| Crystal | Symmetry | System | Functional | Result | experiment |
|---|---|---|---|---|---|
| MnO2 | Fd-3m | - | BEEF-vdW | ΔEf -1.7 eV atom⁻¹ | MnO2 (phase not stated): formation enthalpy -124.5 kcal/mol (298 K, crystalline) |
| Al₂Sb₄O₁₃ | No. 12 | - | r2SCAN | cell volume per atom 12 Å³/atom | - |
| Fe5CoB2 | C2/m | - | r2SCAN | density 7.48 g/cm³; energy relative to competing phases 74 meV atom⁻¹; cohesive energy 5.22 eV atom⁻¹; density of states at the Fermi level 0.39 per eV per atom | - |
| RbK₂Cu₃P₂ | No. 166 | - | r2SCAN | density 3.65 g/cm³; cohesive energy 3.03 eV atom⁻¹ | - |
| CsNa₂BP₂ | No. 139 | gap: HSE06, wavelength: 589, thickness: 500 | r2SCAN | theoretical Kane energy EP of the lowest direct interband transition 0.00 eV | - |
| Pa₂Ru₂Sn | No. 139 | - | r2SCAN | ΔEf -0.4 eV atom⁻¹ | - |
| MgMn₂Fe₃O₈ | No. 8 | - | r2SCAN+U | ΔEf -2.0 eV atom⁻¹ | - |
| Ag3F2 | C2/m | - | HSE06 | theoretical direct band gap 2.93 eV; density 7.07 g/cm³ | - |
| AcAlCl6 | Cc | - | r2SCAN+rVV10 | net spin moment 0.0 Bohr magnetons per atom | - |
| CsHgClF₂ | No. 140 | - | r2SCAN | net spin moment 0.0 Bohr magnetons per atom | - |
| CsMgBi | No. 129 | - | r2SCAN+rVV10 | density 5.40 g/cm³; cohesive energy 2.36 eV atom⁻¹ | - |
| Gd4C2H2Se | P63/mmc | - | r2SCAN | ΔEf -0.9 eV atom⁻¹ | - |
| LiRh8 | I4/mmm | - | r2SCAN | ΔEf 0.0 eV atom⁻¹ | - |
| Na₂SiO₃ | No. 36 | - | HSE06 | theoretical direct band gap 6.12 eV | - |
| ZnNiMnO4 | Imma | - | r2SCAN+U | cell volume per atom 10 Å³/atom | - |
| Gd₂NH₂F | No. 164 | - | r2SCAN | density 8.48 g/cm³; energy relative to competing phases 119 meV atom⁻¹; cohesive energy 4.82 eV atom⁻¹ | - |